GdCo2B2 (I4/mmm) by DFT-r2SCAN -> formation energy from the elements -0.5 eV atom⁻¹
LiMgAlH6 (No. 150) by DFT-HSE06 -> formation energy from the elements -0.2 eV atom⁻¹ [experimental value: formation enthalpy = -186.4 kJ/mol, or -0.2147 eV/atom]
tarapacaite (K2CrO4) by r²SCAN+rVV10 -> formation energy from the elements -2.2 eV atom⁻¹ [experimental value: formation enthalpy = -1403.7 kJ/mol (298 K)]
MgAg12Zn6 (No. 148) by DFT-r2SCAN -> formation energy from the elements 0.0 eV atom⁻¹
Y3MgN2 (P63/mmc) by DFT-r2SCAN -> formation energy from the elements -1.3 eV atom⁻¹
HfFe6Ge6 (No. 191) by DFT-r2SCAN -> formation energy from the elements -0.2 eV atom⁻¹
Ca4Pd3Cu (Pmm2) by DFT-r2SCAN -> formation energy from the elements -0.6 eV atom⁻¹
Co7Ir (No. 225) by DFT-r2SCAN -> formation energy from the elements 0.0 eV atom⁻¹